crystal & symmetry & theory & unit cell dimension a [Å] & unit-cell parameter b [Å] & unit cell dimension c [Å] & density ρ [g/cc] & mean nearest-neighbor separation [Å] & lattice parameter β (conventional cell) [°] \\
\hline
Rh3PtCu4 & P2/m & r2SCAN & 5.339 & 2.681 & 7.259 & 12.11 & 2.583 & 90.23 \\